Simulation summary

| Crystal | Space group | Case | Theory | Remark | Result |
|---|---|---|---|---|---|
| diamond cubic Si | Fd-3m | N on Si's site, in the growth that favours it most | r²SCAN with HSE06 band edges | further charges may be stable | formation energy with Fermi level in mid gap 3.70 eV |
| base-centered orthorhombic (BCO) TiNi | - | (021) facet, Ni-terminated, with Ti beneath | DFT (r2SCAN) | - | work function 4.64 eV |
| monoclinic HfO₂ | P2₁/c | Y(Hf)-Ti(Hf) complex | hybrid DFT (HSE06) | the host may rearrange around Ti_Hf–Y_Hf(+1) | net spin moment (charge +1) 2 μB |
| MgZn3S4 | Pm | (011) surface, ending in MgZnS2 over Zn2S2, from the bulk band edges | DFT (r2SCAN) | - | ionization energy 6.12 eV |
| Ta₄N₅ | I4/m | dilute Nb(Ta) | DFT (r2SCAN) | - | heat of solution at saturation -0.03 eV; change of volume 0.5 Å³ per solute atom |
| wurtzite-stannite Cu₂MgSiS₄ | - | V(S), site 2a at 0 0.36 0.89, in the growth that favours it most | r²SCAN with HSE06 band edges | further charges may be stable | formation energy with Fermi level at valence band top (charge +2) 1.42 eV; formation energy with Fermi level at valence band top (charge +1) 2.27 eV; formation energy with Fermi level at valence band top (charge 0) 2.41 eV; formation energy with Fermi level at valence band top (charge -1) 4.66 eV; formation energy with Fermi level at valence band top (charge -2) 7.36 eV |
| ZrTiBi | I4/mmm | (110) facet, terminated by half a layer of Ti, with ZrBi beneath | DFT (r2SCAN) | - | moment within spheres of topmost atoms (Ti) 1.32 μB |
| Ba4Zr3O10 | I4/mmm | N on O's site, site 4c at 0 0.5 0 | r²SCAN with HSE06 band edges | further charges may be stable | unpaired electrons (charge +3) 2; unpaired electrons (charge +2) 1; unpaired electrons (charge 0) 1; unpaired electrons (charge -1) 0.00 |